When the neutral O vacancy (V(O)) in Al2Fe2Bi2O9 (Pbam) is calculated with r2SCAN, the change of the net moment by a vacancy is 0.00 μB. When ordered ZnSn0.5Ge0.5N2 (Pmn2_1) is calculated with r²SCAN, for its lowest face, the surface energy is 1.12 J/m² and the ionisation energy of the face is 5.46 eV.